compound & space group & system & functional & remark & result & lab value \\
\hline
Mo3 Ta3 W2 & Pmmm, No. 47 & -1% equibiaxial strain in (001) & DFT-r2SCAN & - & longest Mo–X distance (X = first-shell neighbor) 2.783 Å; strain along the (001) plane normal 0.813 % & - \\
Se2 Ta1 Te4 Ti2 & P3m1, No. 156 & - & rVV10 & - & volume 27.0 Å³ per atom & - \\
YAlB2O6 & R-3 & - & HSE06+BSE & - & lowest direct exciton binding energy 1.495 eV; photon energy of the first optically allowed exciton resonance 6.325 eV; n(589 nm) with excitonic effects 1.797 & - \\
Cl1 Ga1 N1 & C2/m, No. 12 & - & r²SCAN+rVV10 & doubtful & volume 25.6 Å³ per atom & - \\
TiCo4Si3 & I4/mmm & at 9 GPa & DFT-PBEsol & - & unit-cell parameter a 3.761 Å; cell length c 11.91 Å; density ρ 7.247 g/cm³; mean distance to the closest neighbouring atom 2.353 Å; mean bond length between the Si site and its 14 nearest neighbours 2.544 Å & - \\
Ge2 In4 La3 & C2/m, No. 12 & - & DFT-PBEsol & - & Debye temperature Θ$_{D}$ from the average sound velocity 251.8 K & - \\
Co3 Ni2 Pd1 & P2/m, No. 10 & - & EAM (force field) & - & lowest zone-center optical phonon frequency (negative if imaginary) 91.75 cm-1 & - \\
Ge1 O6 Sc2 Zn1 & P4/mmm, No. 123 & at the lattice parameters of ZnIn$_{2}$GeO$_{6}$ & DFT-r2SCAN & - & calculated electronic band gap 0.00 eV & - \\
ThCuNO & P4/nmm & - & DFT-HSE06 & - & calculated electronic band gap 1.26 eV & - \\
Re2 V1 & Fd-3m, No. 227 & at the lattice parameters of VMn$_{2}$ & DFT-PBEsol & - & bulk modulus B$_{0}$ 847 GPa & - \\
Au4 Ca5 In1 & P4/mmm, No. 123 & - & DFT-r2SCAN & - & heat of formation -0.77 eV per atom & - \\
Cd1 Ga4 Sb4 Se1 & R3m, No. 160 & -1.6% equibiaxial strain in (0001) & N12 & - & calculated electronic band gap 0.00 eV & - \\
Co3 Fe4 & I4/mmm, No. 139 & under 8 GPa pressure & DFT-PBEsol & - & volume 10.6 Å³ per atom & - \\
Al2 C6 Cl10 N2 S4 & P-1, No. 2 & under 0.5 GPa pressure & r²SCAN+D3(BJ) & doubtful & electron effective mass 1.96 mₑ & - \\
Ga3 Mo1 Zr4 & I4/mcm, No. 140 & under 16 GPa pressure & DFT-PBEsol & - & volume 16.5 Å³ per atom & - \\
Mg1 Pt4 Zn1 Zr2 & R3m, No. 160 & ordered R3m structure with 25% unlike-atom pairs & HSEsol & - & density of states N(E) averaged over approximately E$_{F}$ ± 0.4 eV 0.392 states/eV per atom & - \\
Hf2TiVO8 & Pmm2 & - & DFT-HSE06 & - & total magnetic moment per atom 0.08 μB per atom & - \\
Ag2 Se1 & Cmcm, No. 63 & at the lattice parameters of Ag$_{2}$S & DFT-PBEsol & doubtful & hole conductivity effective mass (directional harmonic mean) 0.387 mₑ & unstrained Ag2 Se1 (P212121): hole mass 0.54 m_e \\
Au1 In1 Pd1 Zr1 & F-43m, No. 216 & - & HSEsol & - & calculated electronic band gap 0.00 eV & - \\
Y4SnSbS2 & P2/m & -1.6% biaxial strain in the (010) plane & DFT-HSE06 & - & density of states N(E) averaged over approximately E$_{F}$ ± 0.2 eV 0.253 states/eV per atom; strain-induced change in total energy 5.615 meV per atom; average in-plane stress (σ$_{xx}$ + σ$_{yy}$)/2 (tensile > 0) -2.287 GPa & - \\
Mo1 S4 Se2 Sn2 & P-3m1, No. 164 & - & r²SCAN+rVV10 & - & heat of formation -0.48 eV per atom & - \\
Tl1 Y3 & Pm-3m, No. 221 & - & SevenNet-0 (machine-learned potential) & without LO-TO splitting & maximum zone-center phonon frequency (no LO-TO splitting) 124 cm-1 & - \\
GeAt2 & P63mc & on the lattice of SnAt2 & r²SCAN+rVV10 & doubtful & hole conductivity effective mass (directional harmonic mean) 0.776 mₑ & - \\
Cd2HgS2Te & Imm2 & - & DFT-PBEsol & - & lowest zone-center optical phonon frequency (negative if imaginary) 29.75 cm-1 & - \\